DFT results

PBEsol, harmonic gives tetragonal neodymium aluminum germanide NdAlGe in No. 109 a Ge-sublattice mean force constant with the PBEsol functional of 139 N/m. r2SCAN+D4 predicts that monoclinic BiI2Br in No. 12 has a net magnetic moment μ of 0.00 μB per atom.